DFT results

Q: What does r²SCAN give for an interface-adjacent O vacancy for o-Hf0.5Zr0.5O2(100) on a-Al2O3 (4.6 Å into orthorhombic Hf0.5Zr0.5O2 from interface 2, site bonded to 1 Hf + 2 Zr) (remark: one site in one model; the same calculation in HSE06 missed its lab check)?
A: The Et − EV (+2/+1, o-Hf0.5Zr0.5O2) is 2.79 eV, the Et − EV (+1/0, o-Hf0.5Zr0.5O2) is 3.34 eV and the Et − EV (0/-2, o-Hf0.5Zr0.5O2) is 4.31 eV.